Computed values

An O atom (bonded to 1 Ga and 2 Zn; 2.84 Å from the defect) at an O vacancy holding two H (charge 0; as two H on metals; the missing O was bonded to 1 Ga and 2 Zn; nearest metals Ga at 1.9 Å, Zn at 1.9 Å, Zn at 2.1 Å, Zn at 3.1 Å and Ga at 3.3 Å) in a-InGaZnO (In:Ga:Zn = 1:1:2) was studied in DFT-r2SCAN (remark: not checked against measurements; a learned potential made the glass; with the core hole its sign may differ), where its initial-state ΔBE(O 1s) vs. the O mean in the defect-free film equals -0.33 eV and its initial-state contribution to the O 1s binding energy shift, referenced to the same atom with no defect present equals 0.01 eV.

Within DFT-r2SCAN, an O atom (bonded to 2 In and 1 Ga; 3.57 Å from the defect) at an O vacancy (charge +2; the missing O was bonded to 3 In and 1 Ga; nearest metals In at 2.0 Å, In at 2.1 Å, Ga at 2.3 Å, In at 2.5 Å and Ga at 3.3 Å) in amorphous In-Ga oxide (In:Ga = 1:1) (remark: not checked against measurements; a learned potential made the glass; without the cell's charged background, about 0.2 eV higher per unit of positive charge; with the core hole its sign may differ) is found to have an initial-state ΔBE(O 1s) vs. the O mean in the defect-free film of -0.31 eV and an initial-state contribution to the O 1s binding energy shift, referenced to the same atom with no defect present of -0.01 eV.

Within DFT-r2SCAN, an O atom (bonded to 3 In and 1 Ga; 2.88 Å from the defect) at an O vacancy (charge +2; the missing O was bonded to 4 In; nearest metals In at 2.5 Å, In at 2.6 Å, In at 2.7 Å, In at 2.8 Å and Ga at 2.9 Å) in a-InGaO (In:Ga = 3:1) (remark: not checked against measurements; a learned potential made the glass; without the cell's charged background, about 0.2 eV higher per unit of positive charge; with the core hole its sign may differ) is found to have an initial-state ΔBE(O 1s) vs. the O mean in the defect-free film of 0.30 eV and an initial-state contribution to the O 1s binding energy shift, referenced to the same atom with no defect present of 0.20 eV.

An O atom (bonded to 2 In and 2 Zn; 2.64 Å from the defect) at interstitial H (charge -1; as H on metal; nearest metals In at 1.8 Å, Zn at 1.9 Å, Zn at 2.1 Å, In at 2.9 Å and In at 2.9 Å) in amorphous In-Zn oxide (In:Zn = 1:2) was studied in DFT-r2SCAN (remark: not checked against measurements; a learned potential made the glass; usually not the lowest form at this charge; without the cell's charged background, about 0.2 eV higher per unit of positive charge; with the core hole its sign may differ), where its initial-state ΔBE(O 1s) vs. the O mean in the defect-free film equals -0.12 eV and its initial-state contribution to the O 1s binding energy shift, referenced to the same atom with no defect present equals -0.49 eV.

Within DFT-r2SCAN, an O atom (neighbours Ga at 1.80 Å (which has 4 O), Zn at 1.91 Å (4 O), Zn at 1.91 Å (4 O); 3.32 Å from the defect) at an O vacancy (charge +2; the missing O was bonded to 1 Ga and 2 Zn; nearest metals Zn at 2.5 Å, Zn at 2.5 Å, Ga at 2.8 Å, Ga at 3.1 Å and Ga at 3.4 Å) in amorphous Ga-Zn oxide (Ga:Zn = 1:1) (remark: not checked against measurements; a learned potential made the glass; includes a lasting rearrangement of the glass; without the cell's charged background, about 0.2 eV higher per unit of positive charge; with the core hole its sign may differ) is found to have an initial-state ΔBE(O 1s) vs. the O mean in the defect-free film of -0.39 eV and an initial-state contribution to the O 1s binding energy shift, referenced to the same atom with no defect present of -0.86 eV.

An O atom (bonded to 3 Ga and 1 Zn; 3.94 Å from the defect) at interstitial H (charge -1; as a hydroxyl; nearest metals Ga at 2.3 Å, Ga at 2.5 Å, Ga at 2.5 Å, Ga at 2.9 Å and In at 3.3 Å) in amorphous In-Ga-Zn oxide (In:Ga:Zn = 1:4:1) was studied in DFT-r2SCAN (remark: not checked against measurements; a learned potential made the glass; metals trap two of the electrons, and in HSE06 such forms are almost never as stable as charge +1; includes a lasting rearrangement of the glass; without the cell's charged background, about 0.2 eV higher per unit of positive charge; with the core hole its sign may differ), where its initial-state ΔBE(O 1s) vs. the O mean in the defect-free film equals 0.36 eV and its initial-state contribution to the O 1s binding energy shift, referenced to the same atom with no defect present equals -0.03 eV.

Within DFT-r2SCAN, an O atom (bonded to 1 In, 1 Ga and 1 Zn; 3.76 Å from the defect) at interstitial H (charge -1; as H on metal; nearest metals Zn at 1.6 Å, Ga at 1.7 Å, Zn at 3.0 Å, Ga at 3.2 Å and In at 3.3 Å) in a-InGaZnO4 (cooling rate 3 K/ps) (remark: not checked against measurements; a learned potential made the glass; usually not the lowest form at this charge; without the cell's charged background, about 0.2 eV higher per unit of positive charge; with the core hole its sign may differ) is found to have an initial-state ΔBE(O 1s) vs. the O mean in the defect-free film of -0.32 eV and an initial-state contribution to the O 1s binding energy shift, referenced to the same atom with no defect present of -0.23 eV.

An O atom (bonded to 2 Ga and 1 Zn; 3.07 Å from the defect) at an O vacancy (charge 0; the missing O was bonded to 3 Ga; nearest metals Ga at 1.5 Å, Ga at 1.8 Å, Ga at 2.4 Å, Zn at 3.2 Å and Ga at 3.5 Å) in a-GaZnO (Ga:Zn = 5:1) was studied in DFT-r2SCAN (remark: not checked against measurements; a learned potential made the glass; with the core hole its sign may differ), where its initial-state ΔBE(O 1s) vs. the O mean in the defect-free film equals -0.24 eV and its initial-state contribution to the O 1s binding energy shift, referenced to the same atom with no defect present equals -0.21 eV.

An O atom (bonded to 3 In and 1 Zn; 3.35 Å from the defect) at an O vacancy (charge 0; the missing O was bonded to 1 In and 2 Ga; nearest metals Ga at 1.5 Å, In at 1.9 Å, Ga at 2.2 Å, Ga at 3.4 Å and Ga at 3.5 Å) in amorphous In-Ga-Zn oxide (In:Ga:Zn = 3:2:1) was studied in DFT-r2SCAN (remark: not checked against measurements; a learned potential made the glass; with the core hole its sign may differ), where its initial-state ΔBE(O 1s) vs. the O mean in the defect-free film equals 0.31 eV and its initial-state contribution to the O 1s binding energy shift, referenced to the same atom with no defect present equals -0.10 eV.

An O atom (bonded to 4 In; 3.12 Å from the defect) at an O vacancy holding two H (charge 0; as two H on metals; the missing O was bonded to 2 In and 2 Ga; nearest metals In at 1.9 Å, Ga at 2.1 Å, In at 2.1 Å, Ga at 2.9 Å and Ga at 3.4 Å) in a-InGaO (In:Ga = 2:1) was studied in DFT-r2SCAN (remark: not checked against measurements; a learned potential made the glass; includes a lasting rearrangement of the glass; with the core hole its sign may differ), where its initial-state ΔBE(O 1s) vs. the O mean in the defect-free film equals -0.27 eV and its initial-state contribution to the O 1s binding energy shift, referenced to the same atom with no defect present equals -0.17 eV.

Within DFT-r2SCAN, an O atom (bonded to 2 In and 1 Ga; 3.14 Å from the defect) at interstitial H (charge -1; as a hydroxyl; nearest metals Ga at 2.6 Å, Ga at 2.6 Å, Ga at 2.8 Å, Ga at 2.8 Å and In at 3.0 Å) in a-InGaO (In:Ga = 1:5) (remark: not checked against measurements; a learned potential made the glass; the structure isn't a minimum in HSE06; metals trap two of the electrons, and in HSE06 such forms are almost never as stable as charge +1; includes a lasting rearrangement of the glass; without the cell's charged background, about 0.2 eV higher per unit of positive charge; with the core hole its sign may differ) is found to have an initial-state ΔBE(O 1s) vs. the O mean in the defect-free film of 0.13 eV and an initial-state contribution to the O 1s binding energy shift, referenced to the same atom with no defect present of 0.13 eV.

An O atom (bonded to 1 Ga and 3 Zn; 3.30 Å from the defect) at an O vacancy holding one H (charge -1; as H on metal; the missing O was bonded to 1 In, 2 Ga and 1 Zn; nearest metals Zn at 1.6 Å, Ga at 2.0 Å, Ga at 2.1 Å, In at 2.5 Å and Ga at 2.9 Å) in a-InGaZnO (In:Ga:Zn = 2:3:1) was studied in DFT-r2SCAN (remark: not checked against measurements; a learned potential made the glass; it may ionize in a larger cell; metals trap two of the electrons, and in HSE06 such forms are almost never as stable as charge +1; without the cell's charged background, about 0.2 eV higher per unit of positive charge; with the core hole its sign may differ), where its initial-state ΔBE(O 1s) vs. the O mean in the defect-free film equals 0.21 eV and its initial-state contribution to the O 1s binding energy shift, referenced to the same atom with no defect present equals -0.41 eV.

An O atom (bonded to 1 In and 2 Ga; 3.04 Å from the defect) at an O vacancy (charge 0; the missing O was bonded to 1 Ga and 3 Zn; nearest metals Ga at 1.6 Å, Zn at 1.7 Å, Zn at 1.9 Å, Zn at 2.4 Å and Zn at 3.4 Å) in amorphous In-Ga-Zn oxide (In:Ga:Zn = 2:1:3) was studied in DFT-r2SCAN (remark: not checked against measurements; a learned potential made the glass; with the core hole its sign may differ), where its initial-state ΔBE(O 1s) vs. the O mean in the defect-free film equals -0.02 eV and its initial-state contribution to the O 1s binding energy shift, referenced to the same atom with no defect present equals -0.12 eV.

Within DFT-r2SCAN, an O atom (bonded to 1 In and 2 Ga; 3.09 Å from the defect) at an O vacancy (charge +2; the missing O was bonded to 1 In and 2 Ga; nearest metals Ga at 2.1 Å, In at 2.1 Å, Ga at 2.2 Å, Ga at 2.6 Å and Ga at 3.4 Å) in amorphous In-Ga oxide (In:Ga = 1:2) (remark: not checked against measurements; a learned potential made the glass; without the cell's charged background, about 0.2 eV higher per unit of positive charge; with the core hole its sign may differ) is found to have an initial-state ΔBE(O 1s) vs. the O mean in the defect-free film of 0.04 eV and an initial-state contribution to the O 1s binding energy shift, referenced to the same atom with no defect present of -0.05 eV.

Within DFT-r2SCAN, an O atom (bonded to 2 In and 1 Ga; 2.82 Å from the defect) at an O vacancy holding one H (charge -1; as H on metal; the missing O was bonded to 2 In and 2 Zn; nearest metals Zn at 1.9 Å, In at 2.2 Å, In at 2.3 Å, Zn at 2.3 Å and Zn at 3.0 Å) in a-InGaZnO (In:Ga:Zn = 3:1:1) (remark: not checked against measurements; a learned potential made the glass; it may ionize in a larger cell; metals trap two of the electrons, and in HSE06 such forms are almost never as stable as charge +1; without the cell's charged background, about 0.2 eV higher per unit of positive charge; with the core hole its sign may differ) is found to have an initial-state ΔBE(O 1s) vs. the O mean in the defect-free film of -0.15 eV and an initial-state contribution to the O 1s binding energy shift, referenced to the same atom with no defect present of -0.11 eV.

Within DFT-r2SCAN, an O atom (bonded to 4 In; 3.49 Å from the defect) at interstitial H (charge -1; as H on metal; nearest metals In at 1.9 Å, In at 2.8 Å, In at 2.8 Å, In at 3.1 Å and In at 3.5 Å) in In2O3 with an amorphous structure (remark: not checked against measurements; a learned potential made the glass; usually not the lowest form at this charge; without the cell's charged background, about 0.2 eV higher per unit of positive charge; with the core hole its sign may differ) is found to have an initial-state ΔBE(O 1s) vs. the O mean in the defect-free film of 0.18 eV and an initial-state contribution to the O 1s binding energy shift, referenced to the same atom with no defect present of -0.05 eV.

An O atom (bonded to 1 Ga and 3 Zn; to 2 Ga and 2 Zn without the defect; 2.85 Å from the defect) at an O vacancy (charge +2; the missing O was bonded to 3 Zn; nearest metals Zn at 2.1 Å, Zn at 2.7 Å, Zn at 2.7 Å, Ga at 3.2 Å and Zn at 3.3 Å) in a-GaZnO (Ga:Zn = 1:2) was studied in DFT-r2SCAN (remark: not checked against measurements; a learned potential made the glass; includes a lasting rearrangement of the glass; without the cell's charged background, about 0.2 eV higher per unit of positive charge; with the core hole its sign may differ), where its initial-state ΔBE(O 1s) vs. the O mean in the defect-free film equals 0.10 eV and its initial-state contribution to the O 1s binding energy shift, referenced to the same atom with no defect present equals -0.26 eV.

An O atom (bonded to 4 Zn; 2.95 Å from the defect) at interstitial H (charge -1; as H on metal; nearest metals Zn at 1.6 Å, Zn at 1.8 Å, Zn at 2.9 Å, In at 2.9 Å and In at 3.1 Å) in a-InZnO (In:Zn = 2:1) was studied in DFT-r2SCAN (remark: not checked against measurements; a learned potential made the glass; usually not the lowest form at this charge; without the cell's charged background, about 0.2 eV higher per unit of positive charge; with the core hole its sign may differ), where its initial-state ΔBE(O 1s) vs. the O mean in the defect-free film equals -0.16 eV and its initial-state contribution to the O 1s binding energy shift, referenced to the same atom with no defect present equals -0.14 eV.

Within DFT-r2SCAN, an O atom (bonded to 2 In and 3 Zn; 3.83 Å from the defect) at interstitial H (charge -1; as a hydroxyl; nearest metals Zn at 2.3 Å, Zn at 2.3 Å, Zn at 2.6 Å, In at 2.6 Å and In at 2.6 Å) in a-InZnO (In:Zn = 1:5) (remark: not checked against measurements; a learned potential made the glass; metals trap two of the electrons, and in HSE06 such forms are almost never as stable as charge +1; without the cell's charged background, about 0.2 eV higher per unit of positive charge; with the core hole its sign may differ) is found to have an initial-state ΔBE(O 1s) vs. the O mean in the defect-free film of 0.37 eV and an initial-state contribution to the O 1s binding energy shift, referenced to the same atom with no defect present of 0.05 eV.

Within DFT-r2SCAN, an O atom (bonded to 2 In and 2 Zn; 3.36 Å from the defect) at interstitial H (charge +1; as a hydroxyl; nearest metals Zn at 2.4 Å, Zn at 2.5 Å, Zn at 2.7 Å, Zn at 2.8 Å and Ga at 3.1 Å) in a-InGaZnO (In:Ga:Zn = 3:1:2) (remark: not checked against measurements; a learned potential made the glass; without the cell's charged background, about 0.2 eV higher per unit of positive charge; with the core hole its sign may differ) is found to have an initial-state ΔBE(O 1s) vs. the O mean in the defect-free film of -0.22 eV and an initial-state contribution to the O 1s binding energy shift, referenced to the same atom with no defect present of -0.26 eV.

Within DFT-r2SCAN, an O atom (bonded to 3 In and 1 Ga; 2.71 Å from the defect) at an O vacancy (charge +2; the missing O was bonded to 3 In and 1 Zn; nearest metals In at 2.2 Å, In at 2.4 Å, In at 2.4 Å, Zn at 2.9 Å and Ga at 3.5 Å) in a-InGaZnO (In:Ga:Zn = 2:1:1) (remark: not checked against measurements; a learned potential made the glass; includes a lasting rearrangement of the glass; without the cell's charged background, about 0.2 eV higher per unit of positive charge; with the core hole its sign may differ) is found to have an initial-state ΔBE(O 1s) vs. the O mean in the defect-free film of 0.42 eV and an initial-state contribution to the O 1s binding energy shift, referenced to the same atom with no defect present of 0.22 eV.

Within DFT-r2SCAN, an O atom (neighbours In at 2.13 Å (which has 6 O), In at 2.27 Å (6 O), In at 2.28 Å (6 O), In at 2.35 Å (6 O)) in amorphous In-Ga-Zn oxide (In:Ga:Zn = 4:1:1) (defect-free, quenched sample 5) (remark: not checked against measurements; a learned potential made the glass) is found to have an initial-state ΔBE(O 1s) vs. the O mean in the defect-free film of 0.21 eV.

Within DFT-r2SCAN, an O atom (bonded to 3 Ga; 3.27 Å from the defect) at interstitial H (charge +1; as a hydroxyl; nearest metals Ga at 2.4 Å, Zn at 2.5 Å, Zn at 2.6 Å, Ga at 2.7 Å and Ga at 3.0 Å) in a-GaZnO (Ga:Zn = 2:1) (remark: not checked against measurements; a learned potential made the glass; includes a lasting rearrangement of the glass; without the cell's charged background, about 0.2 eV higher per unit of positive charge; with the core hole its sign may differ) is found to have an initial-state ΔBE(O 1s) vs. the O mean in the defect-free film of 0.59 eV and an initial-state contribution to the O 1s binding energy shift, referenced to the same atom with no defect present of 0.34 eV.

Within DFT-r2SCAN, an O atom (bonded to 3 Ga; 3.09 Å from the defect) (the higher in shift of 2 such) at interstitial H (charge -1; as a hydroxyl; nearest metals Ga at 2.4 Å, Ga at 2.5 Å, Ga at 2.7 Å, Ga at 2.9 Å and Ga at 3.2 Å) in amorphous Ga2O3 (remark: not checked against measurements; a learned potential made the glass; metals trap two of the electrons; includes a lasting rearrangement of the glass; without the cell's charged background, about 0.2 eV higher per unit of positive charge; with the core hole its sign may differ) is found to have an initial-state ΔBE(O 1s) vs. the O mean in the defect-free film of 0.49 eV and an initial-state contribution to the O 1s binding energy shift, referenced to the same atom with no defect present of 0.01 eV.